Simulation summary

r2SCAN+rVV10 with HSE06 band edges predicts that a bilayer with MoSSe on top of MoSi2N4 (remark: this method failed a lab check: barrier for holes) has a hole barrier from the lower sheet into the upper of -0.427 eV.

r2SCAN+rVV10 with HSE06 band edges gives a bilayer with Mo0.5W0.5Se2 on top of PbI2 an electron barrier from the lower sheet into the upper of 0.578 eV.